DFT results

Compound, Symmetry, Case, Functional, Shortest H-Al interatomic distance [Å]
Al, Fm-3m, "interstitial H paired with Ru substituting for Al, supercell of 108 sites, pair distance 3.33 Å, 2 shared host neighbours, H with 4 neighbouring Al", DFT (r2SCAN), 1.84
CuAl2, I4/mcm, "Ti-H pair (Ti on Al's site and interstitial H), θ phase structure, 96-site supercell, 1.87 Å apart, sharing 2 host neighbours, H beside 2 Al", DFT (r2SCAN), 1.75